Computed values

orthorhombic VPt5Ni6(001) surface (Immm), thickness t = 11.3 Å by hybrid DFT (HSE06) -> work function 5.1 eV